[HSE06 on r2SCAN geometries] a-InGaO (In:Ga = 1:5), O atom (bonded to 3 Ga; 2.81 Å from the defect) at interstitial H (charge -1; as H on metal; nearest metals Ga at 1.5 Å, In at 2.3 Å, Ga at 2.3 Å, Ga at 3.5 Å and Ga at 3.5 Å) (remark: such values missed their lab check; a learned potential made the glass; usually not the lowest form at this charge; includes a lasting rearrangement of the glass): nuclear quadrupole coupling constant C_Q of ¹⁷O = 6.04 MHz
[LAK on r2SCAN geometries] a-GaZnO (Ga:Zn = 1:1), O atom (bonded to 3 Ga; 3.00 Å from the defect) at an O vacancy holding one H (charge -1; as H on metal; the missing O was bonded to 2 Ga and 1 Zn; nearest metals Ga at 1.8 Å, Ga at 1.8 Å, Zn at 2.4 Å, Zn at 3.0 Å and Zn at 3.3 Å) (remark: such values missed their lab check; a learned potential made the glass; metals trap two of the electrons): nuclear quadrupole coupling constant C_Q of ¹⁷O = 5.15 MHz
[DFT (r2SCAN)] a-InZnO (In:Zn = 5:1), O atom (bonded to 2 In and 2 Zn; 3.42 Å from the defect) at an O vacancy (charge +2; the missing O was bonded to 3 In and 1 Zn; nearest metals Zn at 1.3 Å, In at 2.3 Å, In at 2.4 Å, In at 2.9 Å and Zn at 3.2 Å) (remark: such values missed their lab check; a learned potential made the glass; includes a lasting rearrangement of the glass): nuclear quadrupole coupling constant C_Q of ¹⁷O = 2.49 MHz, electric field gradient asymmetry parameter = 0.29
[LAK on r2SCAN geometries] amorphous InGaZnO_x (In/Ga/Zn molar ratio 1/4/1), O atom (bonded to 1 In, 2 Ga and 1 Zn; 2.93 Å from the defect) at interstitial H (charge +1; as a hydroxyl; nearest metals Ga at 2.5 Å, Ga at 2.6 Å, Ga at 2.6 Å, Ga at 3.1 Å and Ga at 3.2 Å) (remark: such values missed their lab check; a learned potential made the glass): nuclear quadrupole coupling constant C_Q of ¹⁷O = 3.74 MHz
[r2SCAN with semicore states] amorphous InGaZnO_x (In/Ga/Zn molar ratio 3/1/1), O atom (bonded to 2 In, 1 Ga and 1 Zn at 1.90 to 2.28 Å), sample 6, generated by quenching, no defect introduced (remark: such values missed their lab check; a learned potential made the glass; the sign means little, as η is near 1): nuclear quadrupole coupling constant C_Q of ¹⁷O = 1.94 MHz
[LAK on r2SCAN geometries] a-InZnO (In:Zn = 1:2), O atom (bonded to 2 In and 2 Zn at 2.02 to 2.15 Å), sample 5, generated by quenching, no defect introduced (remark: such values missed their lab check; a learned potential made the glass): nuclear quadrupole coupling constant C_Q of ¹⁷O = -2.01 MHz
[LAK on r2SCAN geometries] amorphous Ga-Zn oxide (Ga:Zn = 2:1), O atom (bonded to 3 Ga; 3.95 Å from the defect) at interstitial H (charge +1; as a hydroxyl; nearest metals Ga at 2.2 Å, Ga at 2.4 Å, Ga at 2.6 Å, Ga at 3.1 Å and Zn at 3.3 Å) (remark: such values missed their lab check; a learned potential made the glass): nuclear quadrupole coupling constant C_Q of ¹⁷O = 4.98 MHz
[LAK on r2SCAN geometries] a-GaZnO (Ga:Zn = 1:2), O atom (bonded to 4 Zn at 1.95 to 2.03 Å), sample 6, generated by quenching, no defect introduced (remark: such values missed their lab check; a learned potential made the glass): nuclear quadrupole coupling constant C_Q of ¹⁷O = -1.44 MHz
[DFT (r2SCAN)] amorphous InGaZnO_x (In/Ga/Zn molar ratio 2/3/1), O atom (bonded to 3 Ga; 2.56 Å from the defect) at an O vacancy holding one H (charge -1; as H on metal; the missing O was bonded to 1 In and 2 Ga; nearest metals Ga at 1.7 Å, In at 1.8 Å, Ga at 2.1 Å, Ga at 3.0 Å and Ga at 3.5 Å) (remark: such values missed their lab check; a learned potential made the glass; the structure isn't a minimum in HSE06; metals trap two of the electrons, and in HSE06 such forms are almost never as stable as charge +1; includes a lasting rearrangement of the glass): nuclear quadrupole coupling constant C_Q of ¹⁷O = 4.82 MHz, electric field gradient asymmetry parameter = 0.36
[LAK on r2SCAN geometries] amorphous InGaZnO_x (In/Ga/Zn molar ratio 2/1/3), O atom (neighbours Ga at 1.92 Å (which has 4 O), In at 2.19 Å (6 O), In at 2.21 Å (5 O), In at 2.43 Å (6 O); 2.69 Å from the defect) at an O vacancy (charge +2; the missing O was bonded to 3 In and 1 Zn; nearest metals In at 2.2 Å, Zn at 2.4 Å, In at 2.4 Å, In at 2.5 Å and Zn at 2.8 Å) (remark: such values missed their lab check; a learned potential made the glass): nuclear quadrupole coupling constant C_Q of ¹⁷O = -3.48 MHz, electric field gradient asymmetry parameter = 0.67
[r2SCAN with semicore states] amorphous InGaZnO_x (In/Ga/Zn molar ratio 5/1/6), O atom (bonded to 1 In, 1 Ga and 1 Zn at 1.79 to 2.05 Å), sample 6, generated by quenching, no defect introduced (remark: such values missed their lab check; a learned potential made the glass): nuclear quadrupole coupling constant C_Q of ¹⁷O = 5.04 MHz
[LAK on r2SCAN geometries] a-InGaO (In:Ga = 2:1), O atom (bonded to 4 In at 2.10 to 2.25 Å), sample 6, generated by quenching, no defect introduced (remark: such values missed their lab check; a learned potential made the glass): nuclear quadrupole coupling constant C_Q of ¹⁷O = 1.88 MHz
[LAK on r2SCAN geometries] amorphous InGaZnO4, O atom (bonded to 2 In, 1 Ga and 1 Zn; 3.42 Å from the defect) at an O vacancy with one H 3.4 Å away (charge -1; as H on metal; the missing O was bonded to 3 In and 1 Ga; the metals nearest to the vacant site are Ga at 1.5 Å, Zn at 1.9 Å, Ga at 2.2 Å, Zn at 3.2 Å and Ga at 3.3 Å) (remark: such values missed their lab check; a learned potential made the glass; metals trap two of the electrons, and in HSE06 such forms are almost never as stable as charge +1; the sign means little, as η is near 1): nuclear quadrupole coupling constant C_Q of ¹⁷O = -2.10 MHz
[HSE06 on r2SCAN geometries] amorphous InGaZnO_x (In/Ga/Zn molar ratio 3/1/2), O atom (of a hydroxyl; neighbours In at 2.08 Å (which has 6 O), In at 2.13 Å (6 O), Zn at 2.15 Å (5 O); H at 1.005 Å; 1.01 Å from the defect) at interstitial H (charge +1; as a hydroxyl; nearest metals In at 2.5 Å, Ga at 2.5 Å, In at 2.6 Å, In at 2.7 Å and Zn at 2.8 Å) (remark: such values missed their lab check; a learned potential made the glass): nuclear quadrupole coupling constant C_Q of ¹⁷O = -4.27 MHz, electric field gradient asymmetry parameter = 0.64
[DFT (r2SCAN)] a-InGaO (In:Ga = 1:2), O atom (bonded to 3 Ga; 2.31 Å from the defect) at an O vacancy holding two H (charge 0; as two H on metals; the missing O was bonded to 2 Ga; nearest metals Ga at 1.7 Å, Ga at 1.9 Å, Ga at 2.6 Å, In at 3.4 Å and In at 3.5 Å) (remark: such values missed their lab check; a learned potential made the glass; includes a lasting rearrangement of the glass): nuclear quadrupole coupling constant C_Q of ¹⁷O = 4.67 MHz, electric field gradient asymmetry parameter = 0.42
[LAK on r2SCAN geometries] a-InZnO (In:Zn = 1:1), O atom (bonded to 2 In and 2 Zn at 2.00 to 2.20 Å), sample 7, generated by quenching, no defect introduced (remark: such values missed their lab check; a learned potential made the glass): nuclear quadrupole coupling constant C_Q of ¹⁷O = -0.96 MHz
[HSE06 on r2SCAN geometries] a-InZnO (In:Zn = 1:5), O atom (bonded to 5 Zn; to 4 Zn without the defect; 2.70 Å from the defect) at an O vacancy (charge 0; the missing O was bonded to 4 Zn; nearest metals Zn at 1.6 Å, Zn at 1.8 Å, Zn at 1.8 Å, Zn at 2.2 Å and Zn at 2.7 Å) (remark: such values missed their lab check; a learned potential made the glass; it may ionize in a larger cell): nuclear quadrupole coupling constant C_Q of ¹⁷O = 3.04 MHz
[HSE06 on r2SCAN geometries] a-InZnO (In:Zn = 2:1), O atom (bonded to 3 In; to 4 In without the defect; 2.47 Å from the defect) at an O vacancy holding two H (charge +2; as one H on metal and a hydroxyl; the missing O was bonded to 4 In; nearest metals In at 2.1 Å, In at 2.3 Å, In at 2.3 Å, In at 2.7 Å and Zn at 3.7 Å) (remark: such values missed their lab check; a learned potential made the glass): nuclear quadrupole coupling constant C_Q of ¹⁷O = 5.47 MHz
[HSE06 on r2SCAN geometries] amorphous InGaZnO_x (In/Ga/Zn molar ratio 1/3/6), O atom (bonded to 2 Ga and 1 Zn; 3.40 Å from the defect) at an O vacancy with one H 4.2 Å away (charge -1; as H on metal; the missing O was bonded to 1 Ga and 3 Zn; the metals nearest to the vacant site are Zn at 1.4 Å, Zn at 1.4 Å, Zn at 1.6 Å, Zn at 3.4 Å and Zn at 3.4 Å) (remark: such values missed their lab check; a learned potential made the glass; metals trap two of the electrons, and in HSE06 such forms are almost never as stable as charge +1): nuclear quadrupole coupling constant C_Q of ¹⁷O = 5.22 MHz
[HSE06 on r2SCAN geometries] amorphous Ga-Zn oxide (Ga:Zn = 5:1), O atom (bonded to 3 Ga; 3.68 Å from the defect) at an O vacancy (charge +2; the missing O was bonded to 3 Ga; nearest metals Ga at 2.1 Å, Ga at 2.6 Å, Ga at 2.7 Å, Ga at 2.9 Å and Ga at 3.8 Å) (remark: such values missed their lab check; a learned potential made the glass; includes a lasting rearrangement of the glass): nuclear quadrupole coupling constant C_Q of ¹⁷O = 5.93 MHz
[LAK on r2SCAN geometries] amorphous InGaZnO_x (In/Ga/Zn molar ratio 3/2/1), O atom (bonded to 2 In and 2 Ga at 1.86 to 2.37 Å), sample 7, generated by quenching, no defect introduced (remark: such values missed their lab check; a learned potential made the glass; the sign means little, as η is near 1): nuclear quadrupole coupling constant C_Q of ¹⁷O = 2.76 MHz
[DFT (r2SCAN)] a-InZnO (In:Zn = 1:3), O atom (bonded to 4 Zn; 3.26 Å from the defect) at an O vacancy holding one H (charge +1; as H on metal; the missing O was bonded to 2 In and 2 Zn; nearest metals Zn at 1.9 Å, Zn at 2.2 Å, In at 2.4 Å, In at 2.4 Å and Zn at 3.1 Å) (remark: such values missed their lab check; a learned potential made the glass): nuclear quadrupole coupling constant C_Q of ¹⁷O = -1.59 MHz, electric field gradient asymmetry parameter = 0.19
[DFT (r2SCAN)] amorphous Ga2O3, O atom (neighbours Ga at 1.75 Å (which has 3 O), Ga at 1.81 Å (4 O); 2.66 Å from the defect) at an O vacancy (charge +2; the missing O was bonded to 3 Ga; nearest metals Ga at 2.4 Å, Ga at 2.5 Å, Ga at 2.7 Å, Ga at 3.1 Å and Ga at 3.7 Å) (remark: such values missed their lab check; a learned potential made the glass; includes a lasting rearrangement of the glass; the sign means little, as η is near 1): nuclear quadrupole coupling constant C_Q of ¹⁷O = 4.92 MHz, electric field gradient asymmetry parameter = 0.91
[r2SCAN with semicore states] amorphous In-Ga-Zn oxide (In:Ga:Zn = 1:2:1), O atom (bonded to 2 Ga and 1 Zn at 1.86 to 1.98 Å), defect-free, quenched sample 7 (remark: such values missed their lab check; a learned potential made the glass): nuclear quadrupole coupling constant C_Q of ¹⁷O = 5.40 MHz